Calculated properties

gas-phase electron-impact dissociative ionization e + TaCl4(NiPr2) → TaCl4⁺ + NiPr2 + 2e; PBE0-D3(BJ)//ωB97X-D3(BJ) (remark: not checked against measurements); thermochemical threshold E_th(0 K): 10.35 eV
MgCl2(10-14), reaction Mg* + 2 Cl* + 2 CH3SH(g) → Mg vacancy + Mg(SCH3)2(g) + 2 HCl(g) at a top Mg atom (originally bonded to 5 Cl), 1.56 nm² cell; HSE06-D3(BJ)//r²SCAN+rVV10 (remark: r2SCAN+rVV10 missed its lab check on which materials etch); total reaction energy per atom removed: 5.21 eV
NbN(100), bare before modification, with each of 5.2 N per nm² replaced by 3 F, 0.78 nm² cell; r²SCAN+rVV10 (remark: a rebuilt layer, which a real surface needn't reach; the slab may be too thin); WF: 5.93 eV; work-function difference, modified minus unmodified surface: 2.76 eV
4H-SiC [P63mc], B on C's site next to Ge on Si's site, in its lowest form at each charge; r2SCAN (remark: the spin is unsure; not checked against measurements); transition level ε(+/0) measured from the VBM: 0.04 eV; pressure coefficient of ε(+1/0) − E_V: 1 meV/GPa; pressure coefficient of the (+1/0) transition level relative to the conduction band, as depth below the CBM: 1 meV/GPa
interstitial O near the orthorhombic Hf0.5Zr0.5O2(100)/amorphous SiO2 interface, 1.6 Å into the orthorhombic Hf0.5Zr0.5O2 from interface 2, bonded to 2 Hf + 1 O + 1 Zr at charge +2, bonded to 1 Hf + 2 Zr at charge -2; HSE06 (remark: one site in one model; a metastable level; includes a wider rearrangement of the stack; the defect moves or rebonds away from this site; this method missed its lab check; includes rebonding); offset ΔQ of the potential energy minima in the configuration coordinate diagram, 0/-1: 24.8 amu^½ Å
beta-Si3N4, Mg at the Si position next to an O interstitial (Mg(Si)–O(i)), charge -1, spin 1/2, about Cs symmetry, nucleus: Si with 4 N at 1.71 to 1.79 Å, 2.5 Å from the atom with the most spin, mean of 2 alike; HSE06 (remark: the isotropic part lacks core polarization); ²⁹Si A-tensor principal component of least magnitude: -0.41 MHz; median-magnitude eigenvalue of A(²⁹Si): -1.57 MHz; largest-magnitude principal value of the ²⁹Si hyperfine tensor: -8.18 MHz
dissociation of adsorbed SiBrCH3 into SiCH3* and Br* on Si-terminated Mo5Si3(110); harmonic transition-state theory on r²SCAN+rVV10//rev-vdW-DF2 (remark: the same calculation in rev-vdW-DF2 missed its lab check on barriers); log10 of the forward rate constant in s⁻¹ at 200 °C: 6.9; log10 of the forward rate constant in s⁻¹ at 300 °C: 7.9; log10 of the forward rate constant in s⁻¹ at 400 °C: 8.6; log10(k_rev/s⁻¹) at 300 °C, per site at unit coverages: 2.6
OH-terminated α-cristobalite SiO2(101) with 4.9 single Si-OH groups per nm², band of the O-H stretch of OH bonded to Hf (the 3rd highest in wavenumber of 3 such; one mode per cell) at the reacting site before the step Hf-O-H* + Zr(NMe2)4 → Hf-O-Zr(NMe2)3* + HNMe2 (earlier: HfCl4 binds at O-H and loses Cl as HCl, then H2O replaces the grafted group's Cl with OH, releasing HCl (three times)), 1.6 nm² cell; PBEsol (remark: not checked against measurements; rough, from few k-points); total in-plane IR intensity per cell (both components added): 53 km/mol